wurtzite zinc monoxide, Na_Zn–Na_Zn pair, charge -1, spin 1/2, about Cs symmetry, nucleus: Zn with 4 O at 1.96 to 1.98 Å, 4.81 Å from the atom with the most spin, mean of 2 alike
functional: HSE06
quadrupole coupling constant of ⁶⁷Zn: -3.49 MHz
quadrupolar asymmetry parameter ηQ: 0.81
Voronoi spin population of the atom: 0.000 electrons